[PBEsol] AuLiS [Cmcm]: elastic Debye temperature = 143.2 K, hole mass (harmonic mean over directions) = 0.687 m_e
[PBEsol] cubic LiYCu4 [F-43m, cubic]: volume = 14.6 Å³/atom
[r2SCAN+D3(BJ)] monoclinic C21H12OS2 [P2/c, monoclinic] (remark: without LO-TO splitting): highest zone-center phonon = 3213 cm-1
[r2SCAN+rVV10] monoclinic MnVSe3 [P21/m, monoclinic], (001)-plane biaxial strain: +2.25%: volume = 21.0 Å³/atom
[PBEsol] tetragonal NaCdAsO4 [I-4, tetragonal]: electron effective mass = 0.44 m_e
[PBEsol] orthorhombic Sr4Au6AlGa [Fmm2, orthorhombic]: volume = 24.5 Å³/atom
[r2SCAN] Sr3Li2Fe2O5Se2 [I4/mmm]: formation energy = -2.16 eV/atom
[EV93] monoclinic AuAgBr5 [C2/m, monoclinic], (100)-plane biaxial strain: -0.8%: density of states within about 0.2 eV of the Fermi level = 0.277 states/eV per atom
[PET-OMat-S (machine-learned potential)] orthorhombic Sc4S3 [Cmmm, orthorhombic]: formation energy = -1.62 eV/atom
[PBEsol] tetragonal Fe2ZnSi [P4/mmm, tetragonal], uniaxial strain ∥ [001]: +4.5%, transverse dimensions constant: mean distance to the nearest neighbour = 2.414 Å, shortest distance from Zn to its first shell of neighbours = 2.576 Å, longest distance from Zn to its first shell of neighbours = 3.001 Å
[mBJ] triclinic HZn2PS5 [P-1, triclinic]: hole mass (harmonic mean over directions) = 1.555 m_e
[PBE+U] EuRe4Ge2 [Pnnm]: largest spin moment on one atom = 6.660 μB